## CoMoSi (space group No. 62)
PBEsol, quasi-harmonic to first order results
orientationally averaged linear TEC α at T = 300 K (GGA-PBEsol): 7.18 ppm/K
mean linear CTE (300–1000 K, PBEsol): 8.0 ppm/K
mode-averaged Grüneisen parameter at 300 K calculated with the PBEsol functional: 1.87
PBEsol thermal pressure coefficient at 300 K: 5.55 MPa/K

## Ga₅MnV (space group No. 65)
PBEsol, quasi-harmonic to first order results
orientationally averaged linear TEC α at T = 300 K (GGA-PBEsol): 13.5 ppm/K
mean linear CTE (300–1000 K, PBEsol): 14.1 ppm/K
mode-averaged Grüneisen parameter at 300 K calculated with the PBEsol functional: 1.75
PBEsol thermal pressure coefficient at 300 K: 4.75 MPa/K